According to GGA-PBEsol, NaAuPbTe2 (space group P-1) has a calculated widest band gap in the vicinity of the Fermi level of 0.808 eV and a calculated energy separation between the highest filled and lowest empty states of 0.808 eV. At the r²SCAN level, a SrY₄In₅(110) slab (space group P4/mmm) (thickness t = 10.6 Å) shows a work function φ of 3.5 eV.